Simulation summary

With DFT (r2SCAN), we obtain for an interstitial metal atom, Zr, in a-SiN:H with hydrogen concentration of 20 at.% (charge state +3, averaged over the lowest-energy site in each cell) (remark: this method missed its lab check; the glass is a bond-switching model) a distance from Zr to its nearest atom of 2.18 Å.